First-principles data

Formula & Symmetry & Functional & Remark & Magnetic moment [μB/atom] \\
\hline
Al3VO7 & C2 & r2SCAN & - & 0.00 \\
CoBTe₃ & #147 & r2SCAN+rVV10 & - & 0.00 \\
ThTcCo3 & P-6m2 & r2SCAN & - & 0.00 \\
Au₂O₃Se₃S & #11 & HSE06+D3 & - & 0.00 \\
Bi4O5S & Ccc2 & r2SCAN+rVV10 & - & 0.00 \\
Au₂Hf₂O₅ & #127 & r2SCAN & - & 0.00 \\
MnFeCo₂Al₄ & #44 & r2SCAN & - & 0.00 \\
nickel rhodite (NiRh₂O₄) & #109 & r2SCAN+U & - & 0.00 \\
LiPaUO₆ & #15 & r2SCAN & - & 0.00 \\
CsMn₂SbBr₂ & #63 & r2SCAN & - & 0.00 \\
WFe3C & P4/mmm & r2SCAN & the magnetic order is undecided & 0.00 \\
HfTi4Se10 & P-3m1 & r2SCAN+rVV10 & - & 0.00 \\
NaTi(HF2)F4 & C2/c & HSEsol & - & 0.00 \\
AlC₃N₅ & #19 & r2SCAN+rVV10 & - & 0.00 \\
TiTaBi₂ & #2 & r2SCAN+rVV10 & - & 0.00 \\
Ba2ThGeO6 & P63/mmc & r2SCAN & - & 0.00 \\
Tl₆SeS₂ & #157 & HSE06+D3 & - & 0.00 \\
NaV(SO4)F2 & Pccn & r2SCAN+U & - & 0.00 \\
NiSnSb2S6 & R3 & r2SCAN+rVV10 & - & 0.00 \\
FeGa₆CrO₁₂ & #15 & r2SCAN+U & - & 0.00 \\
Zn4SnO5 & Pmn21 & r2SCAN+rVV10 & - & 0.00 \\
CuCoCr₂Te₆ & #25 & r2SCAN+rVV10 & the magnetic order is undecided & 0.55 \\
CeThO₄ & #166 & r2SCAN & - & 0.00 \\
CdCo3S4 & P-43m & r2SCAN & - & 0.00 \\
Fe₂OsO₆ & #136 & r2SCAN+U & - & 0.00 \\
Fe₃SnSi & #187 & r2SCAN & - & 1.37 \\
Th₂VMn₃ & #194 & r2SCAN+rVV10 & - & 0.00 \\
GeSiN₂S & #9 & r2SCAN+rVV10 & - & 0.00 \\
Sr₂Pt₃O₈ & #166 & r2SCANh & - & 0.00 \\
LaRuSiO₅ & #15 & HSE06 & - & 0.00 \\
RuXeF₇ & #14 & r2SCAN+rVV10 & - & 0.00 \\
ilmenite-type lithium metaarsenate & - & r2SCAN & - & 0.00 \\